DFT results

ErHBrCl (P3̄m1); r²SCAN+rVV10; average volume per atom: 20 A^3/atom
ZrY₄ (I4/m); r2SCAN; net magnetization: 0.0 μB per atom
Co3InSn5 (P6/mmm); r2SCAN; reflectivity at 450 nm: 61 %; reflectivity at 550 nm: 66 %; reflectivity at 633 nm: 67 %; reflectivity at 650 nm: 67 %
C₈H₈ClNO (Cc); HSE06; theoretical band gap Eg: 4.5 eV
La3Ni3Bi4 (I-43d); r2SCAN; average volume per atom: 25 A^3/atom
Ta₃Se₂ (Aem2); r²SCAN+rVV10; K0: 100 GPa
Sn₂GaMg₄ (I4/mmm); r2SCAN; average QTAIM charge of Mg: 1.49 e; average QTAIM charge of Ga: -1.58 e; average QTAIM charge of Sn: -2.18 e
PbCoS₂O₈ (C2/m); r²SCAN+U shifted to the HSE06 gap; RI at 589 nm (along a): 1.75; index of refraction along b at a wavelength of 589 nm: 1.76; n(589 nm, E ⊥ ab): 1.80
NbSnBi (Fddd); r2SCAN; color coordinate L*: 78; CIE a*: 1; CIE 1976 b* coordinate: -1; chroma in the CIE L*a*b* colour space: 2
CuIr₂La₅ (I4/mcm); r2SCAN; formation energy from the elements: -0.5 eV atom⁻¹
RuAgNaF₆ (P3̄1c); r²SCAN shifted to the HSE06 gap; theoretical onset–gap separation (E_onset − E_gap): 0.11 eV; direct-transition absorption onset at α = 10 × 10⁴ cm⁻¹: 2.32 eV; coefficient of direct absorption for 589 nm light: 0.00 per μm; ideal solar cell efficiency for a 0.5 μm thick absorber with direct absorption only: 11.4 %
MgPt2Ge (Cmcm); r2SCAN; abs. cross section per particle volume (small sphere in water, 400–700 nm): 18 μm²/μm³; abs. cross section per particle volume (small sphere in water, 700–1350 nm): 5.4 μm²/μm³
Ba2Pd3SnSb4 (P-4m2); r²SCAN+rVV10; number of 5p electrons per barium atom in filled states: 6.0; mean energy of the filled barium 5p states measured from the Fermi level: -13.83 eV; number of 4d electrons per palladium atom in filled states: 9.4; mean energy of the filled palladium 4d states measured from the Fermi level: -3.15 eV; number of 5s electrons per tin atom in filled states: 1.6; mean energy of the filled tin 5s states measured from the Fermi level: -7.48 eV
WCaF₅ (C2/c); r²SCAN+U; elastic stiffness constant C11: 155 GPa; elastic stiffness constant C12: 15.3 GPa; elastic stiffness constant C13: 56.3 GPa; elastic stiffness constant C22: 151 GPa; elastic stiffness constant C23: 55.7 GPa; elastic stiffness constant C33: 106 GPa
Pt₂Mg (Pnma); r2SCAN; Mg–Pt nearest-neighbor distance: 2.71 Å
In₁₀Ag₂Ba (Fmmm); r2SCAN; interband contribution to ε2 at 3 eV: 8.8; interband contribution to ε2 at 5 eV: 2.2